Ni7Ge (space group Fm-3m) was studied in r2SCAN, where its compression modulus equals 208 GPa.

monoclinic Al7O2F17 (space group C2/c, No. 15) was studied in r2SCAN, where its compression modulus equals 45 GPa.